HISS predicts that neutral V_C (site 1 of 2) in Ge2Si2C (space group Cm) (50-atom cell) has a DOS within ~0.4 eV of E_F of 0.070 states/eV per atom.
DFT-r2SCAN gives Pb substituting for Ta in Ta2Co (space group I4/mcm) (6.25% Pb) a DOS within ~0.4 eV of E_F of 0.888 states/eV per atom.